Task: estimate the r2SCAN+SOC result for the (010) facet of monoclinic V9W [P2_1/m] (6.3 Å slab).
Answer: work function Φ 4.89 eV

Task: estimate the r²SCAN result for the (100) facet of monoclinic Ni5Ge [C2/m] (7.4 Å slab).
Answer: work function Φ 4.37 eV

Task: estimate the rev-vdW-DF2 result for the (100) facet of tetragonal BaAl2Sn2 [P4/nmm] (7.6 Å slab).
Answer: work function Φ 3.80 eV

Task: estimate the GGA-PBEsol result for the (110) facet of cubic TiIrCoSi [F-43m] (8.3 Å slab) (remark: not the ground state).
Answer: work function Φ 4.48 eV

Q: What does r2SCAN+D4 give for the (010) facet of orthorhombic AuCu4 [Immm] (5.3 Å slab) (remark: doubtful: the k-mesh, or the interpolation on it, may be too coarse)?
A: The work function Φ is 4.58 eV.

Task: estimate the MS-B86bl result for the (0001) facet of rhombohedral Ca4Pt3 [R-3m] (7.9 Å slab).
Answer: work function Φ 2.31 eV

Q: What does HISS give for a (10-11) film of SrZn2 (about 14 Å thick)?
A: The work function Φ is 2.60 eV.

Q: What does HSE give for a 2D sheet of PtTa2S2Se4?
A: The work function Φ is 5.31 eV.